DFT results

r2SCAN predicts that the (110) face of MoZn [Fd-3m] has an electron work function of 4.38 eV. PBEsol predicts that the (0001) surface of Hf3Al4C6 [R-3m] has an electron work function of 4.12 eV. r2SCAN predicts that the (151) face of ZrGaGe [Cmcm] has an electron work function of 3.87 eV. r2SCAN gives the (11-22) surface of HfTi2 [P6/mmm] an electron work function of 3.80 eV. r2SCAN predicts that the (10-10) surface of W3Fe2Si3 [P63/mcm] has an electron work function of 4.86 eV. r²SCAN+rVV10 predicts that the (10-10) face of Y3Sc2Sb3 [P6_3/mcm] has an electron work function of 4.03 eV. PBEsol predicts that the (10-12) face of Nb5Si3B [P6_3/mcm] has an electron work function of 4.28 eV. r2SCAN gives the (100) face of Fe2CoSi [P4/nmm] an electron work function of 4.80 eV. r2SCAN predicts that the (010) face of Hf3Cu4Ga4 [Immm] has an electron work function of 4.53 eV. r2SCAN predicts that the (111) face of Hf2GaGe [P2_1/m] has an electron work function of 4.41 eV. LDA gives the (211) face of NaLaPb2 [P4/mmm] an electron work function of 3.31 eV. r2SCAN gives the (102) face of MnFe2Ga3 [P4/mmm] an electron work function of 4.41 eV. r²SCAN+rVV10 predicts that the (110) surface of Y3GaC [Pm-3m] has an electron work function of 2.40 eV. r²SCAN+rVV10 gives the (130) surface of Hf4GeC2 [Cmcm] an electron work function of 3.98 eV. RPBE predicts that the (111) surface of L12 Cu3Ag [Pm-3m] has an electron work function of 4.45 eV. r2SCAN gives the (310) face of SrPt4Si4 [I422] an electron work function of 4.02 eV.